Calculated properties

Q: What does Boltzmann equation in PET-MAD, on a structure that the potential relaxed and DFT didn't give for hexagonal Cs2LiBi (P63/mmc) (temperature: 300)?
A: The coherence (tunnelling) conductivity normalised to total κL at room temperature (BTE, MLIP force constants) is 9.99 %, the MLIP-BTE ratio of four-phonon to total scattering for heat-conducting modes at room temperature is 17.1 %, the MFP below which phonons contribute 50% of κ_lat at room temperature (ML potential, BTE) is 6.0 nm, the 300 K lattice thermal conductivity (LTC) along a from the Peierls–Boltzmann equation using a machine-learned potential is 0.57 W m-1 K-1, the κL along b at room temperature (BTE, MLIP) is 0.57 W m-1 K-1 and the c-axis lattice thermal conductivity at room temperature from the Boltzmann transport equation with a machine-learned potential is 0.66 W m-1 K-1.

Task: estimate the HSEsol result for monoclinic LuMgHgAuS4 (P2/m).
Answer: high-frequency dielectric constant ε∞ 5.41, lowest zone-center optical phonon frequency 21 cm⁻¹ and top of the phonon spectrum at Γ with the LO–TO correction applied 426 cm⁻¹

Task: estimate the r2SCAN+rVV10 result for zincblende AlN (temperature: 300, grain: 20).
Answer: r2SCAN-BTE phonon thermal conductivity at room temperature, maximised over all directions 321.34 W m-1 K-1, lattice contribution to the thermal conductivity at room temperature (directional average, single isotope per element, r2SCAN + BTE) 321.69 W m-1 K-1, Γ_4ph/Γ_total of heat-carrying phonons at room temperature (r2SCAN, BTE) 2.0 %, phonon MFP at 50% of cumulative κL at room temperature from the Boltzmann transport equation with r2SCAN 173.4 nm, phononic thermal conductivity κph parallel to the crystallographic a axis at room temperature from the BTE at the r2SCAN level 321.34 W m-1 K-1 and b-axis lattice thermal conductivity at room temperature from the Boltzmann transport equation with r2SCAN 321.34 W m-1 K-1
As measured, AlN (P63mc) has a thermal conductivity of 170 W/(m K) (packaging ceramic).

Q: What does r2SCAN meta-GGA give for α-Ge3N4?
A: The mean linear thermal expansion coefficient at room temperature within the full quasi-harmonic approximation (r2SCAN) is 1.8 ppm/K, the proportion of the positive part of the thermal expansion coefficient α at room temperature cancelled by phonons with Grüneisen parameter γ < 0, from the r2SCAN functional is 13 % and the κ_lat/α_linear (r2SCAN, 300 K) is 25.00 MW/m.